a-Si0.53Y0.3La0.17O1.765
functional: r2SCAN+rVV10
remark: a learned potential made the glass; this method failed its lab check; its conductivities tend to be low
AF thermal conductivity at 600 K: 0.780 W/m-K